First-principles data

## lanthanum oxide (La$_{3}$O$_{4}$) in P$\bar{3}$m1, trigonal
r2SCAN meta-GGA results
formation energy: -3.4 eV/atom

## CsLi3Ge4 in P-43m
r2SCAN meta-GGA results
formation energy: -0.2 eV/atom

## copper beryllium oxide (Cu$_{2}$Be$_{2}$O$_{5}$) in Pca2$_{1}$, orthorhombic
r2SCAN meta-GGA results
formation energy: -1.6 eV/atom

## platinum gallium aluminum oxide (PtGaAlO$_{5}$) in P2/m, monoclinic
r2SCAN meta-GGA results
formation energy: -1.9 eV/atom

## Mn4GaGeW2O12 in P-1
r2SCAN+U results
formation energy: -2.0 eV/atom

## CaIn3Ge4 in P2/c
r2SCAN meta-GGA results
formation energy: -0.2 eV/atom

## ZnWSiN$_{4}$ in R$\bar{3}$, rhombohedral
r2SCAN meta-GGA results
formation energy: -0.6 eV/atom

## Zr3TaRe6Zn2 in P3m1
r2SCAN meta-GGA results
formation energy: -0.3 eV/atom

## UAu$_2$Te$_6$ in Cmcm
r2SCAN+rVV10 results
formation energy: -0.3 eV/atom

## CrNbO5 in Pbcm
r2SCAN+U+rVV10 results
formation energy: -2.4 eV/atom

## intermetallic Ni$_{2}$Au in P2/c, monoclinic
r2SCAN meta-GGA results
formation energy: 0.0 eV/atom

## Cu2NiO3 in P-1
r2SCAN+U+rVV10 results
formation energy: -0.9 eV/atom